With optB88-vdW//rev-vdW-DF2, we obtain for the H-transfer step from adsorbed CH2CHCHCH2 to the Ru(10-15) surface, CH2CHCHCH2* → CH2CHCCH2* + H* (remark: the same calculation in rev-vdW-DF2 missed its lab check) an activation barrier from the adsorbed reactant of 1.09 eV and an energy of the transition state relative to the gas-phase reactant of -1.96 eV.